DFT results

CsKV2N4 (I-4m2) by DFT-PBEsol → CsVN<sub>2</sub>–KVN<sub>2</sub> mixing energy (Fd-3m endmembers as reference) -2.137 meV atom⁻¹